Computed values

FeRu3Si4 [R-3m] | DFT-r2SCAN | computed electronic band gap 0.00 eV
β-B2O3, temperature: 300, mass of: B, mass: 27.0 | Boltzmann equation in r²SCAN, with B's mass set to 27 | r2SCAN Boltzmann-transport lattice thermal conductivity κ_lat at 300 K, averaged over x, y and z, with the mass of one element artificially changed 80.42 W/m-K | r2SCAN Boltzmann-transport lattice thermal conductivity κ_l along the best-conducting direction at 300 K after mass substitution on one element 88.76 W/m-K | r2SCAN BTE phonon thermal conductivity κ_ph in the direction of poorest heat conduction at 300 K, with one element assigned a different mass 72.18 W/m-K | κ_L,max/κ_L,min at 300 K (r²SCAN, BTE, mass of one element modified) 1.23 | isotopically pure average lattice thermal conductivity at 300 K (r2SCAN, BTE, one element's mass changed) 84.28 W/m-K | mean phonon Γ/ω at 300 K (r2SCAN BTE, atomic mass of one species altered) 0.62 %